| Crystal | Case | Method | Remark | ¹⁷O NMR quadrupolar coupling parameter C_Q [MHz] |
|---|---|---|---|---|
| InGaZnO<sub>4</sub> (amorphous) | O atom (bonded to 2 In and 1 Ga; 3.48 Å from the defect) at an O vacancy holding one H (charge +1; as H on metal; the missing O was bonded to 3 In and 1 Zn; nearest metals Zn at 1.9 Å, In at 2.0 Å, In at 2.4 Å, In at 2.4 Å and Ga at 3.5 Å) | HSE06 on r²SCAN geometries | such values missed their lab check; a learned potential made the glass | 6.32 |